Simulation summary

1. monoclinic Zr3SiGe2 [C2/c, #15]: DFT (PBEsol) cell volume per atom 17.9 Å3/atom
2. Cd4HgS4Se [Imm2], (010) surface, 6.3 Å film: DFT (PBEsol) VBM depth below vacuum 5.56 eV